DFT-r2SCAN predicts that TaCrSiC3 [#156] has a wavenumber of the lowest-lying optical phonon at the Brillouin zone centre (negative if imaginary) of 95.69 cm-1.
DFT-HSE06 predicts that InCuSb2 [#65] has a density of states within about 0.2 eV of the Fermi energy of 0.363 states/eV per atom.
DFT-PBEsol gives CaSrSb [#139] a cell volume per atom of 33.3 Å³ per atom.
rVV10 gives AsP [#164] (under 6 GPa) a cell volume per atom of 20.1 Å³ per atom.
DFT (LDA) gives CuAl3 [#11] a density of states within about 0.2 eV of the Fermi energy of 0.328 states/eV per atom.
rVV10 gives TiGaSi [Cmcm] (-0.8% uniaxial strain along [010]) a calculated electronic band gap of 0.00 eV.
DFT (LDA) predicts that Ga4NP2As [#160] has a cell volume per atom of 18.1 Å³ per atom.
v2-sregTM predicts that BiInSb2S6 [#8] has a calculated electronic band gap of 0.94 eV.
PBEsol+DMFT predicts that BaMnGe [#129] (under 3 GPa) has a highest long-lived on-site d-electron moment in the paramagnetic (PM) phase of 2.721 Bohr magnetons and a largest instantaneous d-electron local moment of 3.092 Bohr magnetons.
MACE-MPA-0 (machine-learned potential) predicts that Sr3TiAl2O9 [P-3m1] has a Voigt–Reuss–Hill shear modulus of 76.94 GPa, an E_VRH of 198.5 GPa, a C11 of 260.0 GPa, a C12 of 107.0 GPa, a C13 of 106.9 GPa and a C33 of 254.7 GPa.
SCAN predicts that LaGaSe2 [#166] (remark: doubtful: it includes the strain energy of another functional's geometry) has a formation energy from the elements of -1.42 eV atom⁻¹.
r2SCAN+SOC gives Sc2SbS [C2/m] a cell volume per atom of 21.3 Å³ per atom.
DFT-PBEsol gives RuPdAl2 [#225] a cell volume per atom of 13.4 Å³ per atom.
DFT-r2SCAN predicts that YScAl2N4 [#12] (biaxially strained by +1.5% in the (001) plane) has a longest Al bond length in the first coordination shell of 2.217 Å and a (001) out-of-plane strain of -1.878 %.
DFT (LDA) predicts that Hf2MoPd [#225] (remark: without LO-TO splitting) has an ω_max(Γ) of 196 cm-1.
DFT-PBEsol predicts that chalcopyrite copper thiogallate [#122] has a Voigt–Reuss–Hill shear modulus of 38.01 GPa, an E_VRH of 99.59 GPa, a C11 of 118.2 GPa, a C12 of 71.28 GPa, a C13 of 71.96 GPa and a C33 of 119.2 GPa.